Q: What does r2SCAN + a Boltzmann size-effect model give for Ta2N in P-3m1, #164 ((11-20) top surface, current along [0001], single crystal with fully diffuse surfaces) (remark: not checked against measurements; its bulk resistivity comes from a calculation that missed its lab check)?
A: The line resistivity at 295 K (5 nm CD, aspect ratio 1) is 27.1 uOhm cm, the line resistivity at 295 K (10 nm CD, aspect ratio 1) is 19.4 uOhm cm and the line resistivity at 295 K (20 nm CD, aspect ratio 1) is 15.8 uOhm cm.

Q: What does RPBE + a Boltzmann size-effect model give for MnP-type PdSi in Pnma (averaged over orientations, single crystal with fully diffuse surfaces) (remark: not checked against measurements; its bulk resistivity comes from a calculation that missed its lab check)?
A: The line resistivity at 295 K (5 nm CD, aspect ratio 1) is 46.2 uOhm cm, the line resistivity at 295 K (10 nm CD, aspect ratio 1) is 31.4 uOhm cm, the line resistivity at 295 K (20 nm CD, aspect ratio 1) is 24.1 uOhm cm and the line resistivity at 295 K (50 nm CD, aspect ratio 1) is 19.9 uOhm cm.

Task: estimate the RPBE + a Boltzmann size-effect model result for epsilon1-Cu3Ge in Pmmn, #59 (averaged over orientations, single crystal with fully diffuse surfaces, with the a axis shorter than b) (remark: not checked against measurements; its bulk resistivity comes from a calculation that missed its lab check).
Answer: line resistivity at 295 K (5 nm CD, aspect ratio 1) 29.8 uOhm cm, line resistivity at 295 K (10 nm CD, aspect ratio 1) 19.6 uOhm cm, line resistivity at 295 K (20 nm CD, aspect ratio 1) 14.4 uOhm cm and line resistivity at 295 K (50 nm CD, aspect ratio 1) 11.4 uOhm cm

Task: estimate the r2SCAN + a Boltzmann size-effect model result for D022 TaAl3 ((100) top surface, current in that plane and perpendicular to [010], single crystal with fully diffuse surfaces, D022 structure) (remark: not checked against measurements; its bulk resistivity comes from a calculation that missed its lab check).
Answer: line resistivity at 295 K (5 nm CD, aspect ratio 1) 105 uOhm cm, line resistivity at 295 K (10 nm CD, aspect ratio 1) 68.9 uOhm cm and line resistivity at 295 K (20 nm CD, aspect ratio 1) 48.8 uOhm cm

Q: What does r2SCAN + a Boltzmann size-effect model give for L10 ZnPd ((001) top surface, current in that plane and perpendicular to [100], single crystal with fully diffuse surfaces) (remark: not checked against measurements; its bulk resistivity comes from a calculation that missed its lab check)?
A: The line resistivity at 295 K (5 nm CD, aspect ratio 1) is 46.9 uOhm cm, the line resistivity at 295 K (10 nm CD, aspect ratio 1) is 26.1 uOhm cm and the line resistivity at 295 K (20 nm CD, aspect ratio 1) is 15.4 uOhm cm.

Q: What does RPBE + a Boltzmann size-effect model give for fluorite-type NiSi2 (averaged over orientations, single crystal with fully diffuse surfaces) (remark: not checked against measurements; its bulk resistivity comes from a calculation that missed its lab check)?
A: The line resistivity at 295 K (5 nm CD, aspect ratio 1) is 37.2 uOhm cm, the line resistivity at 295 K (10 nm CD, aspect ratio 1) is 24.3 uOhm cm, the line resistivity at 295 K (20 nm CD, aspect ratio 1) is 17.7 uOhm cm and the line resistivity at 295 K (50 nm CD, aspect ratio 1) is 13.9 uOhm cm.

Q: What does r2SCAN + a Boltzmann size-effect model give for SnNb2C MAX phase in P63/mmc, #194 (averaged over orientations, single crystal with fully diffuse surfaces) (remark: not checked against measurements; its bulk resistivity comes from a calculation that missed its lab check)?
A: The line resistivity at 295 K (5 nm CD, aspect ratio 1) is 44.8 uOhm cm, the line resistivity at 295 K (10 nm CD, aspect ratio 1) is 31.8 uOhm cm, the line resistivity at 295 K (20 nm CD, aspect ratio 1) is 25.3 uOhm cm and the line resistivity at 295 K (50 nm CD, aspect ratio 1) is 21.7 uOhm cm.

Task: estimate the r2SCAN + a Boltzmann size-effect model result for Zr3Al in Pm-3m ((001) top surface, current along [100], single crystal with fully diffuse surfaces) (remark: not checked against measurements; its bulk resistivity comes from a calculation that missed its lab check).
Answer: line resistivity at 295 K (5 nm CD, aspect ratio 1) 66.3 uOhm cm, line resistivity at 295 K (10 nm CD, aspect ratio 1) 50.0 uOhm cm and line resistivity at 295 K (20 nm CD, aspect ratio 1) 42.4 uOhm cm